{"formula": "orthorhombic TaGeSi", "sg": "Fdd2", "xc": "DFT-HSE06", "density of states within about 0.2 eV of the Fermi energy [states/eV per atom]": 0.195}
{"formula": "tetragonal CaCuO2", "sg": "P4/mmm", "case": "biaxial ε_∥ = +2%, (100) plane", "xc": "DFT-PBEsol", "density of states within about 0.2 eV of the Fermi energy [states/eV per atom]": 0.178, "mean magnitude of the group velocity on the Fermi surface [10⁵ m/s]": 6.664, "strain-induced change in total energy [meV/atom]": 5.912, "average in-plane stress (tensile positive) [GPa]": 4.252}
{"formula": "Ti4RuCu", "sg": "P4/mmm", "xc": "DFT-HSE06", "density of states within about 0.2 eV of the Fermi energy [states/eV per atom]": 0.472, "VRH shear modulus G [GPa]": 77.20, "Hill-averaged Young's modulus [GPa]": 197.8, "elastic stiffness constant C11 [GPa]": 292.1, "elastic stiffness constant C12 [GPa]": 80.91, "elastic stiffness constant C13 [GPa]": 109.4}
{"formula": "hexagonal SnGe", "sg": "P63mc", "case": "ε_[0001] = -1%, uniaxial", "xc": "PBEsol+SOC", "density of states within about 0.2 eV of the Fermi energy [states/eV per atom]": 0.037}
{"formula": "orthorhombic CaNiAg", "sg": "Imma", "xc": "DFT-r2SCAN", "density of states within about 0.2 eV of the Fermi energy [states/eV per atom]": 0.460, "direction-averaged Drude plasma frequency [eV]": 3.786, "orientation-averaged ρλ product [10⁻¹⁶ Ω m²]": 17.55}
{"formula": "Ca2NiAuIn4", "sg": "Amm2", "xc": "DFT-PBEsol", "density of states within about 0.2 eV of the Fermi energy [states/eV per atom]": 0.398}
{"formula": "trigonal TaNbMo2C2", "sg": "P3m1", "xc": "DFT-r2SCAN", "density of states within about 0.2 eV of the Fermi energy [states/eV per atom]": 0.350, "direction-averaged Drude plasma frequency [eV]": 5.275, "intraband plasma frequency ω_p (E ∥ ab) [eV]": 5.084, "ħω_p,c [eV]": 5.639, "orientation-averaged ρλ product [10⁻¹⁶ Ω m²]": 11.52, "ρ_0λ within the basal plane [10⁻¹⁶ Ω m²]": 12.11}
{"formula": "PtPd2", "sg": "Cmcm", "case": "-4.5% uniaxial strain along [001]", "xc": "rev-vdW-DF2", "density of states within about 0.2 eV of the Fermi energy [states/eV per atom]": 1.864, "strain-induced change in total energy [meV/atom]": 7.452, "axial stress under uniaxial loading (tensile positive) [GPa]": -3.390}